First-principles data

Crystal & Space group & Functional & Result \\
\hline
CuRhZr4 & P4/mmm & r2SCAN meta-GGA & electrons per atom (filled shells, Zr 4d) 3.1; band centre from the Fermi level (filled shells, Zr 4d) -1.70 eV; electrons per atom (filled shells, Rh 4d) 8.3; band centre from the Fermi level (filled shells, Rh 4d) -3.06 eV; electrons per atom (filled shells, Cu 3d) 9.7; band centre from the Fermi level (filled shells, Cu 3d) -3.30 eV \\
HfSbTi & P4/nmm & r2SCAN meta-GGA & electrons per atom (filled shells, Sb 5p) 3.7; band centre from the Fermi level (filled shells, Sb 5p) -4.17 eV \\
As2SiTe3Y6 & C2/m & r2SCAN+rVV10 & electrons per atom (filled shells, Y 4d) 2.0; electrons per atom (filled shells, Si 3p) 3.3; band centre from the Fermi level (filled shells, Si 3p) -1.92 eV; electrons per atom (filled shells, As 4s) 1.5; band centre from the Fermi level (filled shells, As 4s) -11.31 eV; electrons per atom (filled shells, As 4p) 4.0 \\
Ca2Pt & P-62m & r2SCAN meta-GGA & electrons per atom (filled shells, Pt 5d) 9.5; band centre from the Fermi level (filled shells, Pt 5d) -2.99 eV \\
LiCaBi & Pnma & r2SCAN+rVV10 & electrons per atom (filled shells, Bi 6s) 1.8; band centre from the valence band top (filled shells, Bi 6s) -10.63 eV; electrons per atom (filled shells, Bi 6p) 4.9; band centre from the valence band top (filled shells, Bi 6p) -2.08 eV \\
AgBaS3Y & P21/m & r2SCAN+rVV10 & electrons per atom (filled shells, Ag 4d) 9.8; band centre from the valence band top (filled shells, Ag 4d) -3.86 eV; electrons per atom (filled shells, Ba 5p) 6.0; band centre from the valence band top (filled shells, Ba 5p) -12.63 eV; electrons per atom (filled shells, Y 4d) 1.8; electrons per atom (filled shells, S 3p) 5.0 \\
InMgPtRh & F-43m & r2SCAN meta-GGA & electrons per atom (filled shells, Rh 4d) 8.7; band centre from the Fermi level (filled shells, Rh 4d) -2.40 eV; electrons per atom (filled shells, Pt 5d) 9.2; band centre from the Fermi level (filled shells, Pt 5d) -3.76 eV; electrons per atom (filled shells, In 5s) 1.2; band centre from the Fermi level (filled shells, In 5s) -6.98 eV \\
Hf2IrMo & P4/mmm & r2SCAN meta-GGA & electrons per atom (filled shells, Hf 5d) 3.0; band centre from the Fermi level (filled shells, Hf 5d) -2.40 eV; electrons per atom (filled shells, Mo 4d) 5.4; band centre from the Fermi level (filled shells, Mo 4d) -1.57 eV; electrons per atom (filled shells, Ir 5d) 8.0; band centre from the Fermi level (filled shells, Ir 5d) -3.26 eV \\
Hf4O & R-3 & r2SCAN meta-GGA & electrons per atom (filled shells, Hf 5d) 2.9; band centre from the Fermi level (filled shells, Hf 5d) -1.91 eV; electrons per atom (filled shells, O 2p) 4.8; band centre from the Fermi level (filled shells, O 2p) -7.67 eV \\
As2La & Cc & r2SCAN meta-GGA & electrons per atom (filled shells, La 5d) 2.0; electrons per atom (filled shells, La 4f) 0.2; band centre from the valence band top (filled shells, La 4f) -1.20 eV; electrons per atom (filled shells, As 4s) 1.6; band centre from the valence band top (filled shells, As 4s) -10.16 eV; electrons per atom (filled shells, As 4p) 3.5 \\
CsHgI6La & C2 & r2SCAN+rVV10 & electrons per atom (filled shells, Cs 5p) 6.0; band centre from the valence band top (filled shells, Cs 5p) -7.31 eV; electrons per atom (filled shells, La 5d) 1.7; electrons per atom (filled shells, La 4f) 0.2; band centre from the valence band top (filled shells, La 4f) -0.64 eV; electrons per atom (filled shells, Hg 5d) 10 \\
NbV2W2 & R-3m & r2SCAN meta-GGA & electrons per atom (filled shells, Nb 4d) 4.4; band centre from the Fermi level (filled shells, Nb 4d) -2.24 eV; electrons per atom (filled shells, V 3d) 3.9; band centre from the Fermi level (filled shells, V 3d) -1.40 eV; electrons per atom (filled shells, W 5d) 5.1; band centre from the Fermi level (filled shells, W 5d) -2.15 eV \\